With r2SCAN+rVV10//rev-vdW-DF2, we obtain for gaseous Hg2I4 in the saturated vapor over solid HgI2 (layer lattice, sp. gr. P42/nmc, primitive-cell Z = 8) (remark: the same calculation in rev-vdW-DF2 missed its lab check on differences between like compounds; melting and decomposition are ignored) a mol. frac. at temp. where VP is 1 Torr of 9.5e-05.